Simulation summary

* the aqueous cleavage of the Si-H bond of Si(SiH3)2(OH)-H (a cluster model of silicon) by OH⁻ with N(CH3)4⁺, 3 further explicit waters, etchant at 1 mol/L, its parts already together, associative path: PBE0-D3(BJ)/SMD//B3LYP-D4 (remark: this method missed its lab check; in ωB97M-V/SMD it lies below a neighboring minimum, so is no barrier from that side) TS3 free energy referenced to the free reactants (H transfer, 25 °C) 8.9 kJ mol⁻¹